## N at a subsurface interstitial site of the Al/Ir-terminated IrAl(110) surface, weakest-bound of 3 N_ads per cell (5.9 nm⁻²) taken to its lowest-energy N_sub site ≤ 2.15 Å deep, the rest remaining N_ads
rev-vdW-DF2 results
remark: the layer reconstructs the surface, and other reconstructions may be lower
N height above the topmost atoms of the clean surface: -0.93 Å
nearest N–Al separation: 1.93 Å
nearest N–Ir separation: 2.13 Å
nearest-neighbor N–N distance between this atom and the rest of the layer: 2.76 Å
N Bader charge: -1.43 e

## N at a subsurface interstitial site of Mo(100), most favorable subsurface site in the 2.15–4.3 Å depth range for the most weakly adsorbed atom at a coverage of 10.1 N atoms per nm² (8 per supercell), the rest left on the surface
rev-vdW-DF2 results
N height above the topmost atoms of the clean surface: -2.78 Å
nearest N–Mo separation: 1.98 Å
nearest-neighbor N–N distance between this atom and the rest of the layer: 3.75 Å
N Bader charge: -1.44 e

## transition state for diffusion of N into the Mo/Si-terminated tetragonal MoSi2(110) surface, the least strongly bound of 5.6 N/nm² adsorbed atoms (3 per cell), the others staying on the surface, on the path between its preferred site in the top 2.15 Å and its preferred site 2.15 to 4.3 Å below the surface
rev-vdW-DF2 results
N height above the topmost atoms of the clean surface: -1.96 Å
nearest N–Si separation: 1.71 Å
nearest N–Mo separation: 2.19 Å
nearest-neighbor N–N distance between this atom and the rest of the layer: 3.07 Å
N Bader charge: -1.92 e